| compound | space group | theory | net spin moment [Bohr magnetons per atom] |
|---|---|---|---|
| Pb₆(BAs₄O₁₆)(AsO₄) | P4̄ | r2SCAN | 0.00 |